Computed values

| crystal | symmetry | system | method | remark | result | lab value |
|---|---|---|---|---|---|---|
| Pt$_4$S$_6$SeTe | No. 156 | - | rev-vdW-DF2 | - | theoretical band gap 0.00 eV | - |
| intermetallic Ba$_2$Pt$_3$CuSn$_4$ | No. 115 | under uniaxial strain of +3% in the [001] direction | PET-OMAD-S (machine-learned potential) | - | strain energy per atom 3.614 meV per atom; σ$_{uniaxial}$ (tensile > 0) 1.679 GPa | - |
| hafnium tantalum germanide HfTaGe | No. 129 | - | LAK | - | near-Fermi-level density of states (DOS, window half-width ≈ 0.2 eV) 0.325 states/eV per atom | - |
| lithium ruthenate (Li$_2$RuO$_3$) | No. 15 | C2 site ordering, fraction of unlike pairs = 56% | LDA | - | near-Fermi-level density of states (DOS, window half-width ≈ 0.4 eV) 0.549 states/eV per atom; degree of spin polarisation around E$_F$ 5.14 %; max. atomic spin moment m$_s$ 0.709 Bohr magnetons | - |
| A15 tantalum | - | - | OFR2 | - | near-Fermi-level density of states (DOS, window half-width ≈ 0.2 eV) 0.936 states/eV per atom | - |
| intermetallic RuTa$_3$ | No. 11 | - | r2SCAN | - | E$_f$ -0.22 eV atom⁻¹ | - |
| ScAgOSe | P4/nmm | - | r2SCAN | - | E$_f$ -1.97 eV atom⁻¹ | - |
| KAgPtF6 | P312 | - | r2SCAN | doubtful | electron effective mass 4.86 mₑ | - |
| MnPt3O8 | R-3m | - | vdW-DF-C09 | - | net magnetization 0.25 Bohr magnetons per atom | - |
| alpha-lithium nitride | - | +2% equibiaxial strain in (0001) | HSE06 | - | theoretical band gap 1.93 eV | unstrained Li3N (P6/mmm): band gap = 2.2 eV (300 K) |
| Ni3AuAl2 | P6/mmm | on the lattice of Ni3AuIn2 | EV93 | - | theoretical band gap 0.00 eV | - |
| CdClI | No. 11 | under uniaxial strain of +1.2% in the [001] direction | GLLB-SC | - | electron effective mass 0.38 mₑ | - |
| intermetallic CoZn$_8$ | No. 189 | - | PET-OMat-S (machine-learned potential) | - | minimum optical phonon frequency ω$_{min}$ at the Γ point (imaginary modes negative) 56.03 1/cm | - |
| LaRu2GeSi | I4mm | - | vdW-DF-cx | doubtful: it includes the strain energy of another functional's geometry | E$_f$ -0.74 eV atom⁻¹ | - |
| intermetallic ScAgZnAl | No. 216 | - | MACE-MPA-0 (machine-learned potential) | - | longitudinal sound speed in the polycrystalline material 4.537 km s⁻¹; transverse elastic wave velocity in the polycrystal 2.178 km s⁻¹; Θ$_D$ (elastic) 282.5 K | - |
| V3MnGa2C2 | P-3m1 | P-3m1 order with 17% unlike pairs | r2SCAN | - | volume 11.8 Å³/atom | - |